First-principles data

Q: What does r2SCAN meta-GGA give for a Si vacancy with added 4 H near the interface of HfO2/SiO2 on Si(001) (3.0 Å into the Si from interface 1, the upper (001) face of Si against SiO2) (remark: one site in one model; not checked against measurements)?
A: The binding energy (positive if bound) relative to 4 separate atoms of interstitial H 6.5 Å into the Si (Fermi level at the CBM of Si) is 8.31 eV.